Calculated properties

Mo(ads) on Mo(321) (F precoverage: 5.4 atoms per nm²), 1.11 nm² surface supercell; rev-vdW-DF2 (remark: this method missed its lab check on clean surfaces); formation energy against Mo(s) 1.02 eV; coverage-induced change in adsorption energy from the clean surface (positive if weaker) 0.49 eV